{"formula": "Hf2TiNi2Pd2As4", "sg": "Pm", "xc": "r2SCAN", "electron occupation of the 5d subshell per hafnium atom": 3.1, "mean energy of the filled hafnium 5d states measured from the Fermi level [eV]": -3.35, "electron occupation of the 3d subshell per titanium atom": 2.9, "mean energy of the filled titanium 3d states measured from the Fermi level [eV]": -2.29, "electron occupation of the 3d subshell per nickel atom": 8.9, "mean energy of the filled nickel 3d states measured from the Fermi level [eV]": -2.40}
{"formula": "Sr4Te2SeS", "sg": "P2/m, no. 10", "xc": "HSE06", "theoretical smallest direct band-gap energy E_g,dir [eV]": 2.45, "theoretical E_g (with SOC) [eV]": 2.19, "theoretical smallest direct gap including spin–orbit coupling (SOC) [eV]": 2.19}
{"formula": "Rb4Mn3Cl10", "sg": "I4/mmm, no. 139", "xc": "HSE06", "theoretical smallest direct band-gap energy E_g,dir [eV]": 5.57}
{"formula": "Ta5Ge3", "sg": "P63/mcm, no. 193", "xc": "r2SCAN", "D(E_F) with spin-orbit interaction [per eV per atom]": 0.49}
{"formula": "BaCuIn2Sn", "sg": "I4mm", "xc": "r2SCAN", "D(E_F) with spin-orbit interaction [per eV per atom]": 0.35}
{"formula": "Mo3Fe2N", "sg": "P4132, no. 213", "xc": "r2SCAN", "electron occupation of the 4d subshell per molybdenum atom": 5.1, "mean energy of the filled molybdenum 4d states measured from the Fermi level [eV]": -3.00, "electron occupation of the 3d subshell per iron atom": 6.6, "mean energy of the filled iron 3d states measured from the Fermi level [eV]": -2.76, "electron occupation of the 2p subshell per nitrogen atom": 4.0, "mean energy of the filled nitrogen 2p states measured from the Fermi level [eV]": -6.52}
{"formula": "ZrFe2P2", "sg": "P-3m1, no. 164", "xc": "r2SCAN", "remark": "With all its spins parallel, the crystal lies 65 meV per spin above this order in r2SCAN, which is far more than in the model. So its spins don't follow the model, and none of these values can be relied on", "avg. spin mag. moment per Fe (own + induced) [Bohr magnetons]": 2.03}
{"formula": "K3TaPo4", "sg": "I-43m, no. 217", "xc": "r2SCAN+rVV10", "minimum tantalum–polonium bond distance d_min [angstrom]": 2.71, "minimum potassium–polonium bond distance d_min [angstrom]": 3.52}
{"formula": "La3O2Se2", "sg": "C2/m, no. 12", "xc": "HSE06", "theoretical E_gap [eV]": 0.00}
{"formula": "ScTiCu4ZnAl", "sg": "P4/mmm", "xc": "r2SCAN", "second-order elastic constant C11 [GPa]": 236, "second-order elastic constant C12 [GPa]": 43.9, "second-order elastic constant C13 [GPa]": 108, "second-order elastic constant C33 [GPa]": 170, "second-order elastic constant C44 [GPa]": 88.9, "second-order elastic constant C66 [GPa]": 29.8}
{"formula": "C18H26F12HgN2P2S2", "sg": "P-1, no. 2", "xc": "r2SCAN+rVV10", "average QTAIM atomic volume of F [Å^3]": 14.5}
{"formula": "Tm3Au3Sb4", "sg": "I-43d, no. 220", "xc": "r2SCAN", "bulk modulus B [GPa]": 90}
{"formula": "Tl2ZrSeS2", "sg": "P21/m, no. 11", "xc": "r2SCAN+rVV10", "electron effective mass for density of states calculations [m0]": 2.4, "effective density of states at the conduction band edge at room temperature [cm^-3]": 9.1e+19, "energy separation between the two lowest conduction bands [eV]": 0.16, "hole effective mass m_p* [m0]": 0.39, "hole DOS effective mass [m0]": 0.55, "effective density of states in the valence band at room temperature [cm^-3]": 1e+19}
{"formula": "Cr(SeO3)2", "sg": "P21/c, no. 14", "xc": "r2SCAN+U", "electron effective mass at 24° from [101] [m0]": 1.8, "electron effective mass along [010] [m0]": 2.2, "electron effective mass at 11° from [10−1] [m0]": 22}
{"formula": "Ta3Nb2Ru", "sg": "Imma", "xc": "r2SCAN", "unscreened Drude plasma energy [eV]": 5.78, "smallest principal Drude plasma energy ħω_p [eV]": 5.35, "lowest plasmon energy [eV]": 14.50, "−ε_1/ε_2 at 633 nm": 0.09, "absorptance averaged over the solar spectrum in the opaque limit [%]": 34, "T_lum (film thickness 10 nm) [%]": 18}
{"formula": "YSc5Ir6", "sg": "Cmmm", "xc": "r2SCAN", "yttrium 4d density of states at the Fermi energy per eV per yttrium atom": 0.099, "scandium 3d density of states at the Fermi energy per eV per scandium atom": 0.099, "iridium 5d density of states at the Fermi energy per eV per iridium atom": 0.32}